First-principles data

a parallel bilayer of H-WTe2 on HfS2 in AbC BcB stacking, sites lettered from the bottom, anions in capitals, strained to a common lattice | r2SCAN+rVV10 (remark: not checked against measurements; rough, as the gap is nearly or fully closed) | energy relative to AbC AbA stacking 5.74 meV per unit cell | interlayer spacing between the facing atomic planes 3.348 Å | electrostatic potential step (vacuum above minus below) 268.0 mV | interlayer shear mode of rigid layers 12.2 cm-1 | interlayer breathing mode of rigid layers 26.5 cm-1 | electron transfer from the lower layer to the upper -7.97 ×10¹² cm⁻²